Computed values

r2SCAN+SOC run on Au5Cu3Sn8 (P3m1), neutral N in an interstitial position, supercell size: 48 atoms finished: DOS within ~0.4 eV of E_F = 0.339 states/eV per atom
DFT (PBEsol) run on KBe2BO3F2 (R32), Ra substituting for K, 1 in 4 finished: substitution energy E_sub = 0.99 eV
DFT (PBEsol) run on Cd3ZnS2Se2 (P3m1) finished: theoretical largest gap near E_F = 0.605 eV, theoretical HOMO-LUMO gap = 0.605 eV
r2SCAN+rVV10 run on Ge3Zr2TiO9 (P3), Ga incorporated on the Ge sublattice (site 2 of 3), 1-in-9 replacement finished: net μ_spin per cell = 1 Bohr magnetons, maximum site-projected spin moment = 0.215 Bohr magnetons
hybrid DFT (HSE06) run on Au6CuIn2 (P42/mnm), (110) surface, 12.5 Å thick finished: theoretical band gap E_g = 0.00 eV
revTPSS run on Mg2ZrPt3 (P4/mmm) finished: DOS within ~0.4 eV of E_F = 0.490 states/eV per atom
PET-OMat-S (machine-learned potential) run on Cs2ZnSnTeSe3 (Cm) finished: shear modulus (VRH average) = 8.24 GPa, polycrystalline Young's modulus (Hill) = 21.06 GPa, maximum zone-centre vibrational frequency of the computational cell = 225.3 cm⁻¹, mixing enthalpy with respect to I-42m Cs2ZnSnTe4 and I-42m Cs2ZnSnSe4 = 6.367 meV per atom, ν_H = 0.278, longitudinal wave speed c_L in a polycrystal = 2.385 km/s
DFT (PBEsol) run on Ni2Al5 (C2/c) finished: DOS within ~0.4 eV of E_F = 0.300 states/eV per atom, shear modulus (VRH average) = 53.25 GPa, polycrystalline Young's modulus (Hill) = 138.9 GPa, ν_H = 0.304, longitudinal wave speed c_L in a polycrystal = 6.693 km/s, v_t (polycrystal) = 3.549 km/s
PET-OMat-S (machine-learned potential) run on BaSrIr2 (Pmc21) finished: formation enthalpy = -0.22 eV/atom
optB86b-vdW run on Sn2GeSi2 (P1), neutral Ge vacancy (next to 1 Si and 3 Sn), 30-atom cell finished: theoretical HOMO-LUMO gap = 0.000 eV
r2SCAN+rVV10 run on TeS (P212121), neutral S vacancy (site 1 of 2), 32-atom supercell, S-rich conditions (remark: doubtful: it includes the strain energy of another functional's geometry) finished: defect formation energy = 0.41 eV
r2SCAN+SOC run on YNbN2 (P63/mmc), V substituting for Nb, 1 in 8 (remark: doubtful: the average over energy may be far from the value at the Fermi level itself, and can even change the other way) finished: DOS within ~0.4 eV of E_F = 0.039 states/eV per atom
hybrid DFT (HSE06) run on CaAl2Te4 (P4/nbm), (100) surface, 12.0 Å thick finished: E_vac − E_CBM = 3.71 eV
DFT (PBEsol) run on FeNi5Ga2 (I4/mmm), (100) surface, 3.7 Å thick finished: surface energy γ = 1.92 J/m^2
hybrid DFT (HSE06) run on TiPt4, (001)-oriented slab, ca. 14 Å thick, in the ordered crystal's own setting, outermost Pt sites occupied by Ni finished: DOS within ~0.2 eV of E_F = 0.496 states/eV per atom
DFT (LDA) run on YIn7 (Fm-3m) finished: DOS within ~0.4 eV of E_F = 0.479 states/eV per atom